Simulation summary

| compound | symmetry | case | method | remark | result |
|---|---|---|---|---|---|
| AlAsSiS | P3m1 | 2D sheet, 1 layer | DFT-LDA | doubtful | E<sub>vac</sub> − E<sub>VBM</sub> 5.91 eV |
| rock-salt sodium hydride | - | (001) slab, 11.9 Å film | r2SCAN meta-GGA | - | E<sub>vac</sub> − E<sub>VBM</sub> 4.41 eV |
| Au<sub>7</sub>GaSn<sub>2</sub>Sb<sub>2</sub> | I4/mmm | V<sub>Au</sub> (q = 0) (10-fold site), 24-atom cell, from the pure elements | BEEF-vdW | doubtful: it includes the strain energy of another functional's geometry | energy of formation -0.54 eV |
| BaAg | Pnma | (010) surface, 4.9 Å film | SOGGA | doubtful: it includes the strain energy of another functional's geometry | surface formation energy 0.53 J m-2 |
| Ti<sub>5</sub>CrRh<sub>4</sub> | P4/mmm | - | HSE12 | - | calculated band gap 0.00 eV |
| TaPd14Cu | P4/mmm | neutral Pd vacancy (site 3 of 5), 32-atom cell | r2SCAN meta-GGA | - | electronic DOS in a window of about ±0.4 eV centered on the Fermi energy 0.976 states/eV per atom |
| Ca3Ag2Zn | P4/mmm | - | MACE-MPA-0 (machine-learned potential) | - | atomic volume 25.6 Å³/atom |
| HfNiAl<sub>5</sub> | P4/mmm | Zr<sub>Hf</sub>, 1 in 4 | HSE06 hybrid DFT | - | electronic DOS in a window of about ±0.4 eV centered on the Fermi energy 0.299 states/eV per atom |
| Cs<sub>6</sub>BiSbTe<sub>6</sub> | R3m | - | r2SCAN meta-GGA | - | atomic volume 49.2 Å³/atom |
| KInSbH | R3m | - | DFT (PBEsol) | - | atomic volume 28.1 Å³/atom |
| Mg<sub>6</sub>Ir<sub>2</sub>Ag | P-3m1 | - | MACE-MPA-0 (machine-learned potential) | - | min. optical phonon freq. at Γ (imag. as negative) 56.46 cm⁻¹ |
| tetragonal Bi2CuY | #129 | (100) slab, 9.0 Å film | r2SCAN meta-GGA | - | E<sub>vac</sub> − E<sub>F</sub> 3.93 eV |
| TaPtAl | F-43m | - | r2SCAN meta-GGA | - | a-axis lattice constant 6.035 angstrom |
| TaMo<sub>5</sub> | P-3m1 | (11-20) slab, 4.5 Å film | r2SCAN meta-GGA | - | ⟨d<sub>NN</sub>⟩ 2.567 angstrom; geometric slab thickness excluding atomic radii 2.259 angstrom; minimum atomic pair distance r<sub>min</sub> 2.545 angstrom |
| Sc<sub>2</sub>Cu<sub>2</sub>Zn<sub>3</sub> | C2/m | (100) slab, 12.5 Å film | HSE06 hybrid DFT | - | calculated band gap 0.00 eV |
| MgY<sub>2</sub>Sc | P4mm | - | optB88-vdW | - | electronic DOS in a window of about ±0.4 eV centered on the Fermi energy 1.466 states/eV per atom |